Computed values

Rb3OsH7 (rubidium osmium hydride) in Fmm2, no. 42 by r²SCAN → calculated band gap 3.03 eV